| Crystal | System | Functional | Result |
|---|---|---|---|
| dhcp copper | Zn_Cu (site 1 of 2), 25% Zn doping | AM05 | DOS within ~0.4 eV of EF 0.279 states/eV per atom |
| Te | (10-11) film, about 15 Å thick, with Se for the outermost Te | WC | workfunction 5.58 eV |